First-principles data

| Compound | Symmetry | Case | Functional | Energy relative to the unstrained cell [meV/atom] | Mean in-plane stress, positive in tension [GPa] |
|---|---|---|---|---|---|
| MgCd2S2Se | P3m1, No. 156 | -1.6% biaxial strain in the (11-20) plane | GGA-PBEsol | 3.565 | -1.311 |
| W4Se7Te | P3m1 | -1.2% biaxial strain in the (0001) plane | GFN1-xTB (tight binding) | 3.470 | -2.519 |